When MgHfZrPd in P4mm, no. 99 is calculated with GGA-PBEsol, the atomic volume is 19.4 Å3/atom.